- HCl + In(OH)₂(PH₂)(H₂O) reaction yielding PH₃ + InCl(OH)₂(H₂O) in water, undissociated molecules at 1 mol/L in pure water, no explicit solvent: r2SCAN-D4/SMD//B3LYP-D4 (remark: checked against only a few measurements) free-energy change ΔG from reactants to products at 25 °C -64.4 kJ/mol
- Cl₂ + Ga(OH)₂(AsH₂)(H₂O) reaction yielding AsH₂Cl + GaCl(OH)₂(H₂O) in water, undissociated molecules at 1 mol/L in pure water, no explicit solvent: r2SCAN-D4/SMD//B3LYP-D4 (remark: checked against only a few measurements) free-energy change ΔG from reactants to products at 25 °C -277.8 kJ/mol
- NH₂OH + Ga(OH)₂(NHGa(OH)₂(H₂O))(H₂O) → Ga(OH)₂(ONH₂)(H₂O) + Ga(OH)₂(NH₂)(H₂O) in aqueous solution, undissociated molecules at 1 mol/L in pure water, no explicit solvent: PBE0-D3(BJ)/SMD//B3LYP-D4 (remark: checked against only a few measurements) free-energy change ΔG from reactants to products at 25 °C -32.9 kJ/mol
- SiF(SiH₃)₃ + H₂O reaction yielding SiF(OH)(SiH₃)₂ + SiH₄ in water, undissociated molecules at 1 mol/L in pure water, no explicit solvent: PBE0-D3(BJ)/SMD//B3LYP-D4 (remark: checked against only a few measurements) free-energy change ΔG from reactants to products at 25 °C -79.6 kJ/mol
- HF + Si(OH)₂(CH₂SiH₃)₂ reaction yielding SiH₃(CH₃) + SiF(OH)₂(CH₂SiH₃) in water, undissociated molecules at 1 mol/L in pure water, no explicit solvent: r2SCAN-D4/SMD//B3LYP-D4 (remark: checked against only a few measurements; the continuum hydrates HF too weakly) free-energy change ΔG from reactants to products at 25 °C -142.6 kJ/mol
- aqueous reaction H2SO4 + Ga(OH)2(NHGa(OH)2(H2O))(H2O) → S(O)2(OH)(OGa(OH)2(H2O)) + Ga(OH)2(NH2)(H2O), undissociated molecules at 1 mol/L in pure water, no explicit solvent: ωB97M-V/SMD//B3LYP-D4 (remark: checked against only a few measurements) free-energy change ΔG from reactants to products at 25 °C -67.3 kJ/mol, electronic reaction energy -67.7 kJ/mol
- H₂O₂ + GeH(OH)₂(GeH₃) reaction yielding H₂O + Ge(OH)₃(GeH₃) in water, undissociated molecules at 1 mol/L in pure water, no explicit solvent: LC-ωPBE-D3(BJ)/SMD//B3LYP-D4 (remark: checked against only a few measurements) free-energy change ΔG from reactants to products at 25 °C -384.0 kJ/mol
- HF + SiH(OH)(SiH₃)₂ reaction yielding SiF(OH)(SiH₃)₂ + H₂ in water, undissociated molecules at 1 mol/L in pure water, no explicit solvent: ωB97M-V/SMD//B3LYP-D4 (remark: checked against only a few measurements; the continuum hydrates HF too weakly) free-energy change ΔG from reactants to products at 25 °C -107.1 kJ/mol, electronic reaction energy -104.1 kJ/mol
- reaction HF + Ti(OH)₂(OOH)(NHTi(OH)₃) → TiF(OH)₂(OOH) + Ti(OH)₃(NH₂) in aqueous solution, undissociated molecules at 1 mol/L in pure water, no explicit solvent: ωB97M-V/SMD//B3LYP-D4 (remark: checked against only a few measurements; the continuum hydrates HF too weakly) free-energy change ΔG from reactants to products at 25 °C -96.7 kJ/mol, electronic reaction energy -87.4 kJ/mol
- the aqueous reaction HF + C3H12O2Si3 (SMILES O[Si]1(O)C[SiH2]C[SiH2]C1) → SiF(OH)2(CH2SiH2CH2SiH2CH3), undissociated molecules at 1 mol/L in pure water, no explicit solvent: LC-ωPBE-D3(BJ)/SMD//B3LYP-D4 (remark: checked against only a few measurements; the continuum hydrates HF too weakly) free-energy change ΔG from reactants to products at 25 °C -101.5 kJ/mol
- the aqueous reaction HOOCCOOH + Al(OH)2(OAl(OH)2(H2O))(H2O) → Al(OH)2(OC(O)(C(O)(OH)))(H2O) + Al(OH)3(H2O), undissociated molecules at 1 mol/L in pure water, no explicit solvent: LC-ωPBE-D3(BJ)/SMD//B3LYP-D4 (remark: checked against only a few measurements) free-energy change ΔG from reactants to products at 25 °C 17.2 kJ/mol
- H₂O₂ + SiH₂(OH)(SiH₂PH₂) reaction yielding H₂O + SiH₂(OH)(OSiH₂PH₂) in water, undissociated molecules at 1 mol/L in pure water, no explicit solvent: PBE0-D3(BJ)/SMD//B3LYP-D4 (remark: checked against only a few measurements) free-energy change ΔG from reactants to products at 25 °C -507.9 kJ/mol
- H₂O + SiF(OH)₂(SiH₃) reaction yielding SiF(OH)₃ + SiH₄ in water, undissociated molecules at 1 mol/L in pure water, no explicit solvent: ωB97M-V/C-PCM//B3LYP-D4 (remark: checked against only a few measurements) free-energy change ΔG from reactants to products at 25 °C -132.2 kJ/mol
- aqueous reaction H3PO4 + [Ga(OH)3(NH2)]⁻ → NH3 + [P(O)(OH)2(OGa(OH)3)]⁻, undissociated molecules at 1 mol/L in pure water, no explicit solvent: PBE0-D3(BJ)/SMD//B3LYP-D4 (remark: checked against only a few measurements) free-energy change ΔG from reactants to products at 25 °C -106.7 kJ/mol
- the aqueous reaction HBr + Ge(OH)3(OSiH3) → SiH3(OH) + GeBr(OH)3, undissociated molecules at 1 mol/L in pure water, no explicit solvent: r2SCAN-D4/SMD//B3LYP-D4 (remark: checked against only a few measurements) free-energy change ΔG from reactants to products at 25 °C -32.7 kJ/mol
- aqueous reaction HF + H4O7Si4 (SMILES O[Si]12O[SiH]3O[SiH](O[SiH](O3)O1)O2) → H3FO6Si4 (SMILES F[Si]12O[SiH]3O[SiH](O[SiH](O3)O1)O2) + H2O, undissociated molecules at 1 mol/L in pure water, no explicit solvent: LC-ωPBE-D3(BJ)/SMD//B3LYP-D4 (remark: checked against only a few measurements; the continuum hydrates HF too weakly) free-energy change ΔG from reactants to products at 25 °C -15.6 kJ/mol
- CH₃C(O)OOH + Si(GeH₃)₄ reaction yielding CH₃COOH + Si(GeH₃)₃(OGeH₃) in water, undissociated molecules at 1 mol/L in pure water, no explicit solvent: LC-ωPBE-D3(BJ)/SMD//B3LYP-D4 (remark: checked against only a few measurements) free-energy change ΔG from reactants to products at 25 °C -396.5 kJ/mol
- CH₃C(O)OOH + GeH(GeH₃)₂(SiH₃) reaction yielding CH₃COOH + GeH(GeH₃)₂(OSiH₃) in water, undissociated molecules at 1 mol/L in pure water, no explicit solvent: r2SCAN-D4/SMD//B3LYP-D4 (remark: checked against only a few measurements) free-energy change ΔG from reactants to products at 25 °C -398.6 kJ/mol
- HF + Al(OH)₂(OAlF₂(H₂O))(H₂O) → AlF₃(H₂O) + Al(OH)₃(H₂O) in aqueous solution, undissociated molecules at 1 mol/L in pure water, no explicit solvent: LC-ωPBE-D3(BJ)/SMD//B3LYP-D4 (remark: checked against only a few measurements; the continuum hydrates HF too weakly) free-energy change ΔG from reactants to products at 25 °C -12.8 kJ/mol
- CH₃C(O)OOH + Si(OH)₃(GeH₃) reaction yielding CH₃COOH + Si(OH)₃(OGeH₃) in water, undissociated molecules at 1 mol/L in pure water, no explicit solvent: PBE0-D3(BJ)/SMD//B3LYP-D4 (remark: checked against only a few measurements) free-energy change ΔG from reactants to products at 25 °C -449.8 kJ/mol
- Si(OH)(CH₃)₂(OSiH₃) + HF reaction yielding SiF(OH)(CH₃)₂ + SiH₃(OH) in water, undissociated molecules at 1 mol/L in pure water, no explicit solvent: ωB97M-V/C-PCM//B3LYP-D4 (remark: checked against only a few measurements) free-energy change ΔG from reactants to products at 25 °C -32.7 kJ/mol
- reaction in water with reactants H₃PO₄ and SiH(OSiH₃)₃ and products Si(OSiH₃)₃(OP(O)(OH)₂) and H₂, undissociated molecules at 1 mol/L in pure water, no explicit solvent: PBE0-D3(BJ)/SMD//B3LYP-D4 (remark: checked against only a few measurements) free-energy change ΔG from reactants to products at 25 °C -71.7 kJ/mol
- H₂O₂ + GeF₃(OSiH₃) reaction yielding GeF₃(OOH) + SiH₃(OH) in water, undissociated molecules at 1 mol/L in pure water, no explicit solvent: LC-ωPBE-D3(BJ)/SMD//B3LYP-D4 (remark: checked against only a few measurements) free-energy change ΔG from reactants to products at 25 °C 33.2 kJ/mol
- the aqueous reaction H3PO4 + Sn(OH)3(OGa(OH)2(H2O)) → Sn(OH)3(OP(O)(OH)2) + Ga(OH)3(H2O), undissociated molecules at 1 mol/L in pure water, no explicit solvent: LC-ωPBE-D3(BJ)/SMD//B3LYP-D4 (remark: checked against only a few measurements) free-energy change ΔG from reactants to products at 25 °C -6.8 kJ/mol
- reaction in water from reactants SiF(NH₂)₂(NHSiH₃) and H₂SO₄ to products SiH₃(NH₂) and SiF(NH₂)₂(OS(O)₂(OH)), undissociated molecules at 1 mol/L in pure water, no explicit solvent: LC-ωPBE-D3(BJ)/SMD//B3LYP-D4 (remark: checked against only a few measurements) free-energy change ΔG from reactants to products at 25 °C -81.3 kJ/mol
- SiHF(SiH₃)₂ + H₂O₂ reaction yielding H₂O + SiF(OH)(SiH₃)₂ in water, undissociated molecules at 1 mol/L in pure water, no explicit solvent: PBE0-D3(BJ)/SMD//B3LYP-D4 (remark: checked against only a few measurements) free-energy change ΔG from reactants to products at 25 °C -425.4 kJ/mol
- HF + GeH(OH)(GeH₃)₂ reaction yielding H₂ + GeF(OH)(GeH₃)₂ in water, undissociated molecules at 1 mol/L in pure water, no explicit solvent: r2SCAN-D4/SMD//B3LYP-D4 (remark: checked against only a few measurements; the continuum hydrates HF too weakly) free-energy change ΔG from reactants to products at 25 °C -57.4 kJ/mol
- H₂O₂ + In(OH)₂(NH₂)(H₂O) reaction yielding In(OH)₂(ONH₂)(H₂O) + H₂O in water, undissociated molecules at 1 mol/L in pure water, no explicit solvent: PBE0-D3(BJ)/SMD//B3LYP-D4 (remark: checked against only a few measurements) free-energy change ΔG from reactants to products at 25 °C -73.2 kJ/mol
- the aqueous reaction CH3COOH + Si(OH)3(OSiF(OH)2) → SiF(OH)2(OC(O)(CH3)) + Si(OH)4, undissociated molecules at 1 mol/L in pure water, no explicit solvent: r2SCAN-D4/SMD//B3LYP-D4 (remark: checked against only a few measurements) free-energy change ΔG from reactants to products at 25 °C 30.0 kJ/mol
- Cl₂ + SiH₂(SiH₃)₂ reaction yielding SiH₃Cl + SiH₂Cl(SiH₃) in water, undissociated molecules at 1 mol/L in pure water, no explicit solvent: ωB97M-V/C-PCM//B3LYP-D4 (remark: checked against only a few measurements) free-energy change ΔG from reactants to products at 25 °C -352.6 kJ/mol
- Sb(OH)₂(OSb(OH)₂) + H₂O → 2 Sb(OH)₃ in water, undissociated molecules at 1 mol/L in pure water, no explicit solvent: r2SCAN-D4/SMD//B3LYP-D4 (remark: checked against only a few measurements) free-energy change ΔG from reactants to products at 25 °C -6.8 kJ/mol
- the aqueous reaction HF + Ge(OH)3(OGeF3) → GeF4 + Ge(OH)4, undissociated molecules at 1 mol/L in pure water, no explicit solvent: ωB97M-V/SMD//B3LYP-D4 (remark: checked against only a few measurements; the continuum hydrates HF too weakly) free-energy change ΔG from reactants to products at 25 °C -7.0 kJ/mol, electronic reaction energy 3.6 kJ/mol